DFT results

Within r2SCAN meta-GGA, a (110)-oriented surface of PaSO (F-43m) (10.5 Å thick film) is found to have a density of states N(E) averaged over approximately EF ± 0.2 eV of 1.685 states/eV per atom.
Neutral Al_{Ta} (site 1 of 3) in titanium tantalum aluminum carbide TiTa3Al2C2 (P3m1) (32-atom supercell) was studied in r2SCAN meta-GGA, where its average outward relaxation of the first-neighbor shell around the defect equals 0.002 Å and its maximum atomic displacement in the host lattice equals 0.051 Å.
Within PET-OMAD-S+D3(BJ) (machine-learned potential), ordered In0.2Ga0.8Sb (R3m) is found to have a ΔHf of -0.04 eV per atom.
Within DFT (PBE), neutral V_{Ge} (site 2 of 2) in GeSi2N4 (Pm) (28-atom supercell) is found to have an average outward relaxation of the first-neighbor shell around the defect of 0.010 Å and a maximum atomic displacement in the host lattice of 0.159 Å.
Within DFT (PBEsol), ordered Sc0.5Al0.25In0.25N (Pmm2) is found to have a ΔHf of -1.23 eV per atom.
Neutral O_{i} in Cu (copper) (Fm-3m) (27-atom supercell) was studied in DFT (PBEsol), where its density of states N(E) averaged over approximately EF ± 0.4 eV equals 0.275 states/eV per atom.
The (100) surface of α-RbAlF4 (P4/mbm) (10.4 Å film) was studied in DFT-LDA, where its ionization potential (IP) equals 7.55 eV.
Within DFT-LDA, a sheet of BiTaSe4 (P2/m) (1 layer) is found to have a density of states N(E) averaged over approximately EF ± 0.2 eV of 0.185 states/eV per atom.
In experiments on SiO2 (amorphous), the ionisation energy is 9.4 eV. A (110)-oriented surface of beta-cristobalite silicon dioxide (I-42d) (8.9 Å thick film) was studied in DFT (PBE), where its ionization potential (IP) equals 8.16 eV.
Within DFT (PBEsol), a (010)-oriented surface of ordered Ga0.5Al0.5As (Cm) (6.0 Å thick film) is found to have an average nearest-neighbor distance of 2.453 Å, a slab thickness d between the centres of the outermost atoms of 4.515 Å and a shortest interatomic contact of 2.436 Å.
Experimentally, CrB2 (P6/mmm) has a work function of 3.36 eV. A (11-20)-oriented surface of AlB2-type chromium diboride (5.9 Å thick film) was studied in DFT-LDA, where its workfunction equals 5.82 eV.
In the lab, ScAlO3 (perovskite, Pnma) shows a longitudinal speed of sound of 10.08 km/s (isotropic aggregate value) and a transverse speed of sound of 5.72 km/s (isotropic aggregate value). ScAlO3 (scandium aluminate) (R3c) was studied in MACE-MPA-0 (machine-learned potential), where its elastic stiffness coefficient c44 equals 101.5 GPa, its Poisson's ratio (Voigt–Reuss–Hill average) equals 0.260, its aggregate compressional wave velocity VP equals 8.927 km s⁻¹, its polycrystalline shear wave velocity equals 5.086 km s⁻¹ and its θD^el equals 780.6 K.
The (010) surface of AlAsN2O (Cc) (5.8 Å film) was studied in HSE06@PBE, where its theoretical Eg^dir equals 3.232 eV.
A (010)-oriented surface of ZnGeN2 (zinc germanium nitride) (P2_1/c) (6.4 Å thick film) was studied in DFT-LDA, where its electron affinity χ equals 4.51 eV.
ordered Al0.625Ga0.375Te0.375Se0.375S0.25 (Pm) was studied in DFT-LDA, where its hole effective mass (harmonic mean over directions) equals 0.297 mₑ.
Within r2SCAN meta-GGA, the (110) surface of WMo4 (I4/m) (14.8 Å film) (remark: doubtful: it includes the strain energy of another functional's geometry) is found to have a γ_surf of 3.34 J/m².
A (010)-oriented surface of ordered GeS0.2Te0.8 (Cm) (8.1 Å thick film) was studied in r2SCAN meta-GGA (remark: doubtful: it includes the strain energy of another functional's geometry), where its γ_surf equals 0.19 J/m².
A (110)-oriented surface of intermetallic NiAg3 (P4/mmm) (4.0 Å thick film) was studied in SevenNet-l3i5 (machine-learned potential), where its γ_surf equals 1.05 J/m².
A sheet of gamma-gallium(II) selenide (1L) was studied in r2SCAN+D3(BJ), where its cleavage energy equals 0.26 J/m².
Within DFT (PBE), a (110)-oriented surface of TiSiO4 (titanium orthosilicate) (I4_1md) (6.6 Å thick film) is found to have an electron affinity χ of 5.59 eV.
CoSe (P-3m1) was studied in DFT (PBEsol), where its density of states N(E) averaged over approximately EF ± 0.4 eV equals 0.923 states/eV per atom.
Within MACE-MPA-0 (machine-learned potential), orthorhombic lanthanum lutetium oxide is found to have an average volume per atom of 14.6 Å³ per atom.
The (010) surface of Ge4S2SeTe (Cm) (4.0 Å film) was studied in DFT (PBEsol), where its ionization potential (IP) equals 4.93 eV.
Pb_{Pt} in intermetallic Cu6Ir3Pt (P-6m2) (dopant: Pb, 14.3%) was studied in DFT (PBEsol), where its density of states N(E) averaged over approximately EF ± 0.4 eV equals 0.802 states/eV per atom.
As measured, Co (Fm-3m) has a mean surface energy of 1.95 J/m² (solid-vapour, near melting point). A (111)-oriented surface of Co (cobalt) (Fd-3m) (9.4 Å thick film) was studied in DFT (PBEsol), where its γ_surf equals 2.81 J/m².
ordered NaTa0.5Nb0.5O3 (R3) was studied in SevenNet-0 (machine-learned potential), where its elastic stiffness coefficient c44 equals 40.45 GPa, its ω_max(Γ) of the simulation cell equals 899.3 1/cm, its Poisson's ratio (Voigt–Reuss–Hill average) equals 0.299, its aggregate compressional wave velocity VP equals 5.677 km s⁻¹, its polycrystalline shear wave velocity equals 3.037 km s⁻¹ and its θD^el equals 436.5 K.
Experimentally, In0.5Ga0.5As (alloy) has a band gap of 0.8 eV (polycrystal, 100 K, direct, n = 5e16 to 2.5e18 cm-3, photoconductivity). ordered In0.5Ga0.5As (Amm2) was studied in r2SCAN meta-GGA, where its theoretical energy gap equals 0.34 eV.
In experiments on bulk GaAs0.5Sb0.5 (alloy, F-43m), the band gap is 0.81 eV. Within revPBE, the (11-20) surface of CuPt-ordered Ga2AsSb (R3m) (6.3 Å film) is found to have a theoretical energy gap of 0.24 eV.
In substituting for Pb in PbSbO2Cl (Cmcm) (1 in 6) was studied in r2SCAN meta-GGA (remark: doubtful), where its theoretical largest spacing between adjacent energy levels near the Fermi level equals 0.936 eV.
Within DFT (PBEsol), a (100)-oriented surface of PdSeS (Pca2_1) (5.7 Å thick film) is found to have a γ_surf of 0.79 J/m².
Within DFT (PBEsol), Al2PAs (P3m1) is found to have a theoretical Eg^dir of 1.786 eV.
Within DFT (PBEsol), Nb3WO8 (C2/m) is found to have an average volume per atom of 11.5 Å³ per atom.